Calculated properties

formula; space group; case; method; remark; volume [Å³/atom]
Zr2N2Te; P-3m1; -; r²SCAN; -; 16.8
SnPt6Ta; P4/mmm; -1.5% biaxial strain in the (001) plane; PET-OMat-S (machine-learned potential); -; 16.2
SnPb2Mg2Se5; I4/mmm; at 2 GPa; r²SCAN; -; 25.0
NiMnSi; P6_3/mmc; at 1.5 GPa; HSE06; doubtful; 12.3
AlLi2; Immm; -; PBEsol; -; 15.8
FeNi6Ge; P4/mmm; +1.6% uniaxial strain along [001]; PBEsol; -; 10.9
ordered CuCl0.5I0.25Br0.25; I-4; -; r²SCAN; -; 22.0
Cr2Ti2CN3; Cmm2; +1.5% uniaxial strain along [001]; r²SCAN; -; 9.4